- the gas-phase dissociative ionization e⁻ + BHF → BH + F⁺ + 2 e⁻: CCSD(T)//ωB97X-D3(BJ) (remark: not checked against measurements) thermochemical threshold energy at 0 K 23.53 eV
- the gas-phase dissociative ionization e⁻ + WH2Cl2 → WH2Cl⁺ + Cl + 2 e⁻: B2GP-PLYP-D3(BJ)//ωB97X-D3(BJ) (remark: not checked against measurements) thermochemical threshold energy at 0 K 12.89 eV
- dissociative electron capture by Mo(PH3) in the gas phase to form Mo⁻ and PH3: B2GP-PLYP-D3(BJ)//ωB97X-D3(BJ) (remark: not checked against measurements; a species has a lower, rearranged form) thermochemical threshold energy at 0 K -0.32 eV
- the gas-phase dissociative electron attachment e⁻ + norbornadiene → C7H7⁻ (SMILES C1=CC2C=C[C]1C2) + H, parent molecule: bicyclo[2.2.1]hepta-2,5-diene: PBE0-D3(BJ)//ωB97X-D3(BJ) (remark: not checked against measurements) thermochemical threshold energy at 0 K 4.00 eV